DFT results

Ti2Ta3B6(131) surface in #65; DFT-r2SCAN; vacuum work function 4.28 eV
Ta2ZnGa5(111) surface in #115; DFT-r2SCAN; vacuum work function 4.44 eV
Sc5SbSe4(011) surface in #71; r2SCAN+rVV10; vacuum work function 2.63 eV
FeRh2Cd(103) surface in #123; DFT-r2SCAN; vacuum work function 4.36 eV
Pd20Sb7(2-1-13) surface in #148; r2SCAN+rVV10; vacuum work function 4.81 eV
Tb2MgNi2Cd2(151) surface in #65, nonmagnetic calculation; DFT-r2SCAN; vacuum work function 3.44 eV
Pt2Ge5(20-1) surface in #15; DFT-r2SCAN; vacuum work function 4.53 eV
hexagonal Laves phase ScRu2(11-22) surface; r2SCAN+rVV10; vacuum work function 4.19 eV
Sr4GaSb(013) surface in #62; r2SCAN+rVV10; vacuum work function 2.45 eV
Ge3Te4(01-18) surface in #166; DFT-r2SCAN; vacuum work function 4.53 eV
Sc5S7 in C2/m, (31-1) surface; r2SCAN+rVV10; vacuum work function 3.62 eV
ZrAsSe(011) surface in #71; DFT-r2SCAN; vacuum work function 5.10 eV
GdFe4B(10-12) surface in #191; DFT-r2SCAN; vacuum work function 4.04 eV
LaRu2Al2B in P4/mmm, (001) surface; DFT-r2SCAN; vacuum work function 2.45 eV
Ti6N(2-1-11) surface in #162; DFT-r2SCAN; vacuum work function 3.92 eV
Gd2Ni2In in Cmmm, (010) surface; DFT-r2SCAN; vacuum work function 3.74 eV
Mg3Pd4Sb(01-18) surface in #166; r2SCAN+rVV10; vacuum work function 4.32 eV
Hf2Mn3Ge(10-12) surface in #194; DFT-r2SCAN; vacuum work function 3.48 eV
VMo2O6(101) surface in #136; DFT-r2SCAN; vacuum work function 5.45 eV
Ca2Ir2Zn in Immm, (001) surface; DFT-r2SCAN; vacuum work function 1.90 eV
V5SiB2 in I4/mcm, (001) surface; DFT-r2SCAN; vacuum work function 4.69 eV
Zr2Ni3Si(10-12) surface in #194, nonmagnetic calculation; DFT-r2SCAN; vacuum work function 3.32 eV
MoSiB(170) surface in #63; DFT-r2SCAN; vacuum work function 4.57 eV
Y4As3 in R-3m, (01-18) surface; DFT-r2SCAN; vacuum work function 3.44 eV